Simulation summary

Formula  System  Method  Remark  log10 of the ratio of the uptake rate on Cu(111) to that on SiO₂ at 350 °C
bare Cu(111) versus amorphous SiO2 with 4.1 OH per nm²  initial uptake of (cyclopentadienyl)tris(dimethylamido)hafnium after the inhibitor aniline (100 Pa; a full layer wherever it stays), precursor at 10 Pa  transition-state theory on r2SCAN+rVV10 (no better than guessing on published processes)  this method missed its lab check on sticking probabilities; first steps on ideal surfaces, not a film's selectivity; one patch of a glass that a learned potential made; the slab has a lower form; this approach missed its lab check on selectivity; uptake on Cu(111) is rough  -0.8